Computed values

Cu3Ni2 [Immm], +2% isotropic strain within the (100) plane / HSE / calculated band gap 0.00 eV
SbAgSe2 [R-3m] / WC (remark: doubtful: it includes the strain energy of another functional's geometry) / formation energy -0.21 eV/atom [expt.: SbAgSe2 (Fm-3m): formation enthalpy = -91 kJ/mol (298 K, EMF)]